1. CaSn2P2 [P63/mmc]: r2SCAN clamped-ion permittivity ε∞ computed with the r2SCAN functional 9.10
2. Y2IrO6 [P21/c, no. 14]: r2SCAN+rVV10 bulk modulus B 92 GPa
3. PdAu7 [Fm-3m, no. 225], (110) facet: r2SCAN+rVV10 γ_surf 1.51 J/m2
4. Zn2WO4 [C2/c, no. 15], (24-1) facet: r2SCAN+U γ_surf 0.39 J/m2
5. β-tin selenide: r2SCAN, over all directions electron effective mass 0.19 m_e
6. HoMgGe [P-62m, no. 189]: r2SCAN (remark: 4f moments left out) maximum local magnetic moment 0.24 μB, magnetisation μ0M 0.16 T, abs(P(EF)) 0.00 %
7. NiAs-type titanium arsenide: r2SCAN bulk modulus B 125 GPa
8. ScInS3 [Fddd, no. 70]: r2SCAN ρ 3.79 g/cc, E_hull (compound itself excluded from the hull) 63 meV atom⁻¹, E_coh per atom 4.46 eV atom⁻¹
9. Mg2AsN3 [Cmc21, no. 36]: derived from a search for surface states (r2SCAN) (remark: may differ on a face or cut of like energy) surface-to-bulk band gap ratio (semilocal DFT) 87 %
10. KSb2Se4 [P-1, no. 2], (10-1) facet: r2SCAN+rVV10 ionization energy 4.35 eV
11. Ba2SiSe2S2 [P21/m]: r2SCAN volume 29.1 Å³/atom
12. MgAg7Zn4 [Cmmm], (112) surface: r2SCAN γ_surf 1.04 J/m2
13. RbSnF3 [R-3, no. 148]: DD-RSH-CAM bandgap calculated with the DD-RSH-CAM functional 6.94 eV
14. Nb15AgB16 [Cmm2, no. 35], (001) facet: r2SCAN γ_surf 2.83 J/m2
15. Ti3Re2Ag [P4/mmm, no. 123], (001) facet: BEEF-vdW, on RPBE's structures E_ads(O) from BEEF-vdW -2.52 eV, OOH adsorption energy (BEEF-vdW) 3.44 eV, BEEF-vdW adsorption energy of O relative to that of OOH -5.96 eV
16. TiV3C [Pnma, no. 62], hydrogen interstitial: r2SCAN (remark: in a cell of 40 atoms) interstitial hydrogen binding energy 0.93 eV, change in cell volume induced by one extra hydrogen atom 1.0 Å3
17. AlTi4N3 MAX phase, neutral vacancy on the nitrogen sublattice: r2SCAN change in net spin moment caused by a single vacancy 0.00 μB
18. Zn3BeS4 [R3m]: r2SCAN volume 18.3 Å³/atom
19. antiperovskite Yb3SnO: r2SCAN+rVV10 rigidity modulus 55 GPa, elastic modulus (E) 132 GPa
20. cubic zinc sulfide: derived from HSE06, and from the study of doping limits (r2SCAN+rVV10, against HSE06's band edges) separation of the n-type and p-type Fermi-level pinning energies 3.64 eV
21. Tl2Cu2SnS4 [Ibam, no. 72]: PBEsol bulk modulus B 39 GPa
22. chromium arsenate (CrAsO4) [Pnma, no. 62]: r2SCAN+rVV10 formation energy per atom -1.82 eV atom⁻¹; vs lab value: CrAsO4 (phase not stated): formation enthalpy = -1062.1 kJ/mol (298.15 K)
23. Ag2ZnIn2S5 [C2221], (310) surface: r2SCAN+rVV10 (remark: perhaps lowered by a distortion) γ_surf 0.59 J/m2
24. CuZn2GaTe4 [I-42m, no. 121], (102) facet: r2SCAN (remark: on (102), next to Ga and Te) dissociative adsorption barrier of gas-phase H2 (r2SCAN) 1.08 eV, dissociative chemisorption energy of H2 with fragments on neighbouring sites at the r²SCAN level 0.31 eV, r2SCAN transition-state energy for H2 dissociation 1.08 eV